Simulation summary

Crystal  Symmetry  System  Theory  Remark  Result
gaseous AuCl2⁻  -  singlet, anion of: gold dichloride  ωB97X-D3(BJ)  -  r(Au-Cl) (center to ligand) 2.295 Å; ∠Cl–Au–Cl 180 °
SiCl$_2$N(CH$_3$)$_2$/TaSi$_2$(10-12) (Si-terminated)  -  -  r²SCAN+rVV10//rev-vdW-DF2  the same calculation in rev-vdW-DF2 missed its lab check  formation energy with respect to gaseous CH$_4$, NH$_3$, SiH$_4$, HCl and H$_2$ -1.83 eV
a single Ru adatom on one layer of pseudomorphic Co on Ru(0001)  -  -  GGA-PBEsol  not checked against measurements; the adatom is metastable, as it's lower once it enters or rearranges the surface; a lower route may have been missed; it's partly embedded in the top layer; functionals disagree on its spin; the added element's arrangement is assumed  hopping barrier along the easiest diffusion direction 0.525 eV
H-terminated Si(110) except at the reaction site  -  reaction Si2H6(g) → SiH3* + SiH3* (dissociative adsorption; SiH3 goes to the Ge atom and SiH3 to the Si atom) at two bonded surface atoms (bare Si and bare Ge), 1.25 nm² cell  HSE06-D3(BJ)//r²SCAN+rVV10 with a ωB97M-V cluster correction  not checked against measurements  adsorption energy prior to reaction, negative for binding -0.54 eV; ΔE$_{rxn}$ from the separated reactants to the product -2.42 eV
ordered Hf$_{0.5}$Zr$_{0.5}$O$_2$  Pc  Mn replacing Hf, net spin 4 μB at charge -1 and 5 μB at charge -2  HSE  the host also self-traps holes; such values missed their lab check  0 K emission peak width (FWHM) for capture of a VBM hole by the -2 charge state 0.55 eV
extra O atom at an interstitial site near the amorphous HfO$_2$/amorphous SiO$_2$ interface  -  2.2 Å into the amorphous SiO2 from interface 2, bonded to 1 O + 1 Si at charge 0, bonded to 1 Hf + 1 Si at charge -2  HISS  one site in one model; a metastable level in HSE06; includes a wider rearrangement of the stack; the defect moves or rebonds away from this site; not converged with the cell's size; the same calculation in HSE06 missed its lab check  (0/-1) charge transition level above the a-HfO$_2$ VBM 2.48 eV; (-1/-2) charge transition level above the a-HfO$_2$ VBM 1.38 eV
aqueous conversion of [MoO3(H2SiO4)]²⁻ (tetrahedral, singlet, ligand bound by 1 O, protonated at O ×2) to [MoO3(H3SiO4)(OH)]²⁻ (trigonal bipyramidal, singlet, ligand bound by 1 O, protonated at O ×3)  -  balanced by liquid water; ligand, in any protonation state: silicate  LC-ωPBE-D3(BJ)/SMD//B3LYP-D4 with no outer waters  not checked against measurements  Gibbs energy change under standard-state conditions at 25 °C 14.8 kJ mol⁻¹
layered hexagonal ZnO alloyed with Mg (33.3% of the cation sublattice), flat layers imposed  -  clamped to the wurtzite phase's (0001) plane at 0% biaxial strain, one quasi-random Zn32Mg16O48 cell  r²SCAN+rVV10  -  cell volume per cation 21.25 Å^3; c/a axial ratio 1.445; average biaxial film stress σ$_f$ (compressive negative) -21.8 GPa
hexagonal gallium nitride  -  vacancy-In pair (v$_\text{N}$–In$_\text{Ga}$), net spin 0 μB at charge +1 and 1 μB at charge 0  r²SCAN  one charge would lose its carrier to a band; from an extrapolated curve; such barriers missed their lab check, and real ones can be far lower  electron capture barrier from Marcus theory (initial charge state +1) 0.17 eV; Marcus barrier for hole capture in charge state 0 1.29 eV
Cu self-diffusion along the Σ17 (410)[001] symmetric tilt grain boundary in fcc Cu  -  -  GGA-PBEsol  the same calculation in r2SCAN missed its lab check; may depend on the cell's width  activation energy in the easiest direction minus the bulk value -1.66 eV
pristine AlN(10-10)  -  recoil ejection of N from the surface, kick along the outward normal to the N atom, which has 4 N-Al bonds to the surface and lies 0.84 Å below the highest atom, 0.93 nm² cell at 0 K, one trajectory after a recoil of 12.51 eV  r²SCAN molecular dynamics  -  outward z-displacement of N at time 4.18 fs 0.54 Å; outward z-displacement of N at time 8.67 fs 1.07 Å; outward z-displacement of N at time 12.77 fs 1.52 Å; outward z-displacement of N at time 18.54 fs 2.04 Å; outward z-displacement of N at time 25.34 fs 2.58 Å; outward z-displacement of N at time 32.28 fs 3.01 Å
zero-bias junction of FE ZrO$_2$(001) (Pca2_1) with N-terminated MoN(0001) on both sides  -  8 cation planes thick, NiAs-type MoN strained to fit the film, abrupt single-domain model, polarization counted from cubic fluorite  r²SCAN+rVV10  the same calculation in HSE06 missed its lab check; the electrode is strained by up to 7.6%; an electrode reconstructed  electron injection barrier at the electrode from which the polarization points away 1.68 eV; electron Schottky barrier height with polarization pointing toward the interface 3.18 eV; E$_F$ − E$_V$ at the interface that the polarisation points away from 2.75 eV; hole Schottky barrier height with polarization pointing toward the interface 1.25 eV
dissociation of [Cr(NH$_3$)(H$_2$O)$_5$]³⁺ into [Cr(NH$_3$)(OH)(H$_2$O)$_4$]²⁺ and H⁺ in water  -  -  LC-ωPBE-D3(BJ)/SMD//B3LYP-D4 with no outer waters and a literature proton hydration energy  the same calculation in ωB97M-V/SMD missed its lab check; the method's mean absolute error on like measurements is 4.1 log units  ionisation constant pKa at 25 °C -1.6
one H2O molecule on free-standing monolayer h-BN with a triangular nine-atom hole (six B and three N) whose 9 rim atoms each carry one H  -  -  RPBE-D3(0) on r²SCAN+rVV10 geometries  r2SCAN+rVV10 missed its lab check on the few such cases measured; the top lies outside the opening, and another way may avoid it; partly strain, at r2SCAN+rVV10's lattice constant  barrier to pass through the sheet from its deepest physisorption well 0.207 eV; barrier from the energy minimum inside the pore to the highest point along the translocation pathway 0.211 eV
pristine surface of amorphous InGaZnO$_4$  -  O atom (bonded to C, and to Zn of the surface) of intact adsorbed HCOOH, coverage 0.86 per nm²  HSE06 ΔSCF on r²SCAN+rVV10 geometries  not checked against measurements; one small patch, and a learned potential made the glass; at best metastable, as a reacted form is lower; less sure, as electrons probably drifted into a level that the hole pulls down  E$_B$(O 1s) − E$_B$(O 1s, O bonded to C in HCOOH gas) 0.13 eV
monoclinic (P21/c) ZrO2 with Sn on 18.8% of the cation sites  -  stress-free, one quasi-random Zr26Sn6O64 cell  r²SCAN  not checked against measurements  ΔE relative to the polar Pca2_1 phase -36.8 meV per formula unit